First-principles data

crystal & space group & system & method & calculated max. energy gap near E$_F$ [eV] & calculated E$_{gap}$ (HOMO-LUMO) [eV] \\
\hline
Lu$_2$Te$_3$ & R$\bar{3}$, #148 & substitutional Zr on the Lu site (Zr$_{\mathrm{Lu}}$) (site 2 of 3), sublattice concentration 1/12 & DFT-HSE06 & 0.836 & 0.000 \\